[rev-vdW-DF2] surface reaction cyclo[CCHCH(O)CHCH](ads) → cyclo[CCCH(O)CHCH](ads) + H(ads) on Ru(10-11): transition-state C–H bond length for the bond being broken = 1.57 angstrom, imaginary frequency of the transition state (magnitude, rigid slab) = 921 1/cm, q_ads(TS), net Bader charge = -1.12 e, change in forward activation energy on including zero-point energy = -0.13 eV
[rev-vdW-DF2] surface reaction C6H6(ads) → cyclo[CCHCHCHCHCH](ads) + H(ads) on W(110) (remark: this method missed its lab check): activation barrier relative to the adsorbed reactant = 0.84 eV, apparent activation barrier, referenced to the gas-phase reactant = -1.69 eV
[B2GP-PLYP-D3(BJ)//ωB97X-D3(BJ)] dipolar dissociation (DD) channel e⁻ + SbO(OH)2 → [OH]⁻ + [SbO(OH)]⁺ + e⁻ (gas phase) (remark: not checked against measurements): minimum energy thermochemically required for the reaction at 0 K = 9.84 eV
[r2SCAN+rVV10] β-Si3N4(0001) slab capped with 6.0 OH/nm² and 6.0 NH/nm², etch step (*N)2(*NH)SiF + H2O(g) → (*N)2SiF(OH)···*NH2 (H2O adding across the Si-N back bond (to *NH)), simulation box with 1.50 nm² in-plane area (remark: not checked against measurements; the surface is metastable, as it has a lower form): pre-reaction adsorption energy (negative = favorable) = -0.61 eV, product energy relative to the separated reactants = 0.54 eV